Simulation summary

MgRu₃Y₄ in No. 123 was studied in r2SCAN meta-GGA, where its shear modulus equals 41.9 GPa, its Young's modulus equals 109 GPa, its Poisson ratio equals 0.30, its density equals 6.75 g/cm³, its hydrostatic bulk modulus equals 93.0 GPa and its universal anisotropy index equals 0.16.
CaLaN4 in C2 was studied in r2SCAN meta-GGA, where its shear modulus equals 35.4 GPa, its Young's modulus equals 93.0 GPa, its Poisson ratio equals 0.31, its density equals 4.67 g/cm³, its hydrostatic bulk modulus equals 82.3 GPa and its universal anisotropy index equals 1.4.